DFT results

crystal	symmetry	system	functional	remark	result
bare MgO(100)	-	F atom (in C4F5; bonded to C; F-C 1.31 Å; one of 2 alike) of reacted hexafluorobutadiene (split into C4F5 (on Mg and O) and F (on Mg)), coverage 0.71 per nm²	PBEsol ΔSCF on r2SCAN+rVV10 geometries	not checked against measurements; other products may be lower	core-level F 1s binding-energy shift (relative to F bonded to C in gaseous C4F6, F-C 1.31 Å) -1.64 eV
4H-SiC	P6₃mc, No. 186	carbon-site sulfur adjacent to a vacancy on the silicon sublattice, on the hexagonal site of C and the quasi-cubic site of Si, net spin 1 μB at charge -1 and 0 μB at charge -2	HSE06 hybrid DFT	such energies were too low in their lab check	vertical emission energy if radiative (electron capture at charge -1) 0.50 eV; vertical photoionization energy (electron release from charge -2) 1.28 eV; vertical emission energy if radiative (hole capture at charge -2) 1.86 eV; vertical photoionization energy (hole release from charge -1) 2.64 eV